Calculated properties

| compound | symmetry | system | method | result |
|---|---|---|---|---|
| HfAu4Zn | F-43m, No. 216 | in the unit cell of HfCu4Zn | HSE06 | density of electronic states g(E) within roughly 0.2 eV on either side of the Fermi level 0.173 states/eV per atom |
| CoIr3 | I4/mmm, No. 139 | in the unit cell of CoPt3 | HISS | density of electronic states g(E) within roughly 0.2 eV on either side of the Fermi level 0.419 states/eV per atom; degree of spin polarisation around EF 0.35 %; maximum local spin moment 2.516 Bohr magnetons |